First-principles data

Formula	Space group	Functional	Compression modulus [GPa]
Cu17Au5Bi2	I4/mmm	r2SCAN	81
Al4 Ga3 Li7 Mg1 O15	C2/m, No. 12	r2SCAN	152